Calculated properties

Ca3Ni2Zn2Sb4 in P-3m1, #164, Cu replacing Zn, 1 in 6 / optPBE-vdW / DOS within ~0.4 eV of E_F: 0.566 states/eV per atom
Hf5RhSb2 in I4/mcm / SOGGA / DOS within ~0.4 eV of E_F: 0.983 states/eV per atom